DFT results

Crystal, Symmetry, Method, Current-weighted MFP at 300 K [nm], Current spin polarization (majority spin positive) [%]
MnPPd₄Pt, No. 123, DFT-PBEsol, 24, 15